We ran r2SCAN on interstitial Sn in cubic Sc2O3 (space group Ia-3) (in the lowest form on its migration path) (remark: a rival form or path lies close; not checked against measurements) and found that its Ω_rel for q = +4 with E_F at the valence-band maximum is 15.9 Å3 and its trace of the relaxation volume tensor for q = +4, E_F at the CBM is 21.1 Å3.